Calculated properties

1. Ni adatom on Ni/Si-terminated δ-Ni2Si(101), ideal cut, lowest-energy termination: r²SCAN + transition-state theory with r²SCAN vibrations (remark: this method missed its lab check on pure metals' adatoms; may include the magnetism of the slab's underside; uses lower magnetic states in which it wasn't relaxed) log10[Dd (cm²/s)] along [010] at T = 300 °C -8.0, decimal logarithm of the thickness-weighted surface mass diffusivity δD in cm³/s at 100 °C, [010] direction, in the stoichiometric crystal -27.4, decimal logarithm of the thickness-weighted surface mass diffusivity δD in cm³/s at 300 °C, [010] direction, in the stoichiometric crystal -21.5, decimal logarithm of the thickness-weighted surface mass diffusivity δD in cm³/s at 400 °C, [010] direction, in the stoichiometric crystal -19.9
2. Ti adatom on Si/Ti-terminated C54 TiSi2(100), ideal cut, with a the shortest axis and c the longest: RPBE + transition-state theory with r²SCAN vibrations (remark: the same calculation in r2SCAN missed its lab check on pure metals' adatoms; a lower path may exist; may depend on the cell's size; may not be converged with the cell's size; uses lower magnetic states in which it wasn't relaxed; this ideal face wouldn't be stable in equilibrium; the path runs obliquely to this direction) log10[Dd (cm²/s)] along [0-11] at T = 300 °C -18.0
3. MoSi2 [I4/mmm, No. 139], vacancy on the Mo sublattice: r²SCAN + transition-state theory with r²SCAN vibrations (remark: this method missed its lab check on diffusion in compounds; a lower path may exist; uses lower magnetic states in which it wasn't relaxed; an unusually large prefactor, for which the harmonic approximation is untested) log10 of the defect diffusion coefficient along the c axis in cm²/s at 300 °C -63.7